Task: estimate the DFT-PBEsol result for GaInN$_2$(11$\bar{2}$0) surface (R3m, No. 160) (film 5.0 angstroms in thickness).
Answer: VBM depth below vacuum 5.18 eV